Simulation summary

HSE run on interstitial O near the a-Al₂O₃/a-InGa₃Zn₂O₈ interface, amorphous InGa₃Zn₂O₈ layer, 6.9 Å away from interface 2, bonded to 2 oxygen when the charge is +2, and to 1 gallium and 2 indium when it is -2 (remark: one site in one model; this method missed its lab check) finished: effective correlation energy U (charge +1) = 0.36 eV
HISS run on Si dangling bond backed by C_2O in the interface region of SiO₂ on the 3C-SiC(001) substrate, 0.8 Å into the 3C-SiC from interface 1 (remark: one site in one model; the same calculation in HSE06 failed its lab check) finished: effective correlation energy U (charge 0) = 1.14 eV
r²SCAN run on interstitial O near the interface of amorphous HfO2 on amorphous In3GaZn2O8, 0.5 Å into the amorphous In3GaZn2O8 from interface 2, bonded to 1 Hf + 1 O + 2 Zn at charge 0, bonded to 2 Hf + 1 Zn at charge -2 (remark: one site in one model; includes a wider rearrangement of the stack; the defect moves or rebonds away from this site; the same calculation in HSE06 missed its lab check) finished: effective correlation energy U (charge -1) = -2.26 eV
TASK run on near-interface O interstitial in Al₂O₃/Ge(001), 0.5 Å into the Ge from interface 2, the lower (001) face of Ge against Al2O3, bonded to 3 Ge at charge 0, bonded to 1 Al + 2 Ge at charge -2 (remark: one site in one model; includes a wider rearrangement of the stack; the defect moves or rebonds away from this site; not converged with the cell's size; its depth differs with its charge; the same calculation in HSE06 missed its lab check) finished: effective correlation energy U (charge -1) = 0.05 eV
HSE06+D3(BJ) run on S on O's site near the interface of amorphous HfO2 on monolayer MoS2, 5.5 Å into the amorphous HfO2 from interface 2, at a site bonded to 3 Hf (remark: one site in one model; not converged with the cell's size; its depth differs with its charge; this method missed its lab check) finished: effective correlation energy U (charge +3) = -1.19 eV, effective correlation energy U (charge +2) = 1.68 eV, effective correlation energy U (charge +1) = -1.28 eV
TASK run on Ga vacancy near the interface of coherently strained Al₀.₂₅Ga₀.₇₅N on GaN(0001), 4.2-Å depth in GaN relative to interface 2, (000-1) (N-polar) GaN face adjoining Al₀.₂₅Ga₀.₇₅N, bonded to 4 N atoms (remark: one site in one model; the defect moves or rebonds away from this site; includes a wider rearrangement of the stack; a broken-symmetry spin state; the same calculation in HSE06 missed its lab check) finished: effective correlation energy U (charge +2) = -0.97 eV
TASK run on near-interface O vacancy in SiO₂/Si(110), z = 2.6 Å into a-SiO₂ (z = 0 at interface 2), bonding neighbors: 2 Si (remark: one site in one model; the carrier is trapped on other atoms nearby; its rebonding leaves an atom further out short of a bond; the same calculation in HSE06 missed its lab check) finished: effective correlation energy U (charge +1) = -1.38 eV
HSE06+D3(BJ) run on O vacancy in the near-interface region of amorphous Al₂O₃ on a single MoS₂ layer, z = 2.8 Å into a-Al₂O₃ (z = 0 at interface 2), bonding neighbors: 3 Al (remark: one site in one model; a nearby site is lower; a lower state of another sort isn't counted; includes a wider rearrangement of the stack; a lower structure may be missing; this method missed its lab check) finished: effective correlation energy U (charge +1) = 0.05 eV